crystal	case	method	remark	lower limit of the base-10 logarithm of the rate of uptake on TiN(100) relative to that on SiO2 at 250 °C	lower limit of the base-10 logarithm of the rate of uptake on TiN(100) relative to that on SiO2 at 350 °C	upper limit of the base-10 logarithm of the uptake rate on TiN(100) relative to SiO2 at 250 °C	upper limit of the base-10 logarithm of the uptake rate on TiN(100) relative to SiO2 at 350 °C
bare TiN(100) vs. a-SiO2, σ(OH) = 4.1 nm⁻²	initial uptake of tricarbonyl(trimethylenemethane)ruthenium after the inhibitor pyridine (100 Pa; a layer with a one-molecule gap in each cell wherever it stays), precursor partial pressure 10 Pa	transition-state theory on r2SCAN+rVV10 (no better than guessing on published processes)	this method missed its lab check on sticking probabilities; first steps on ideal surfaces, not a film's selectivity; one patch of a glass that a learned potential made; the limits are for a further step that takes 1 s or no time; the reference surface relaxed to a lower form; the slab has a lower form; this approach missed its lab check on selectivity; uptake on TiN(100) may be too low	-13.5	-13.2	-12.0	-7.6